At the r²SCAN on HSE06 geometries level, Ga incorporated on the Zr sublattice next to Hf incorporated on the Zr sublattice in monoclinic ZrO2 in P21/c, No. 14 (charge 0, spin 1/2, about C1 symmetry, nucleus: O with 3 Zr at 2.03 to 2.18 Å, 2.93 Å from the atom with the most spin) (remark: a lower, rearranged state exists) shows an electric quadrupole interaction constant eQV_zz/h of O-17 of -1.05 MHz and a Voronoi atomic spin population ρ of 0.034 electrons.

At the r²SCAN on HSE06 geometries level, La incorporated on the Hf sublattice in zircon-type HfSiO4 (charge 0, spin 1/2, about C1 symmetry, nucleus: O with 1 Si at 1.65 Å and 1 Hf at 2.09 Å, with the most spin) (remark: the defect's images may have set the spin's place) shows an electric quadrupole interaction constant eQV_zz/h of O-17 of -7.71 MHz and a Voronoi atomic spin population ρ of 0.493 electrons.

At the r²SCAN on HSE06 geometries level, Ga incorporated on the Mg sublattice next to a missing Mg atom in MgO (charge 0, spin 1/2, about Cs symmetry, nucleus: O with 5 Mg at 2.13 to 2.23 Å, with the most spin) (remark: HSE06, which gave the structure, may spread the hole too far) shows an electric quadrupole interaction constant eQV_zz/h of O-17 of -10.9 MHz and a Voronoi atomic spin population ρ of 0.600 electrons.

According to r²SCAN on HSE06 geometries, Ga incorporated on the Al sublattice next to La incorporated on the Al sublattice in α-Al2O3 in R-3c, No. 167 (charge +2, spin 1, about C1 symmetry, nucleus: O with 3 Al at 1.86 to 1.95 Å, 1 O at 2.11 Å and 1 La at 2.23 Å, 5.31 Å from the atom with the most spin) has an electric quadrupole interaction constant eQV_zz/h of O-17 of -4.38 MHz and a Voronoi atomic spin population ρ of 0.319 electrons.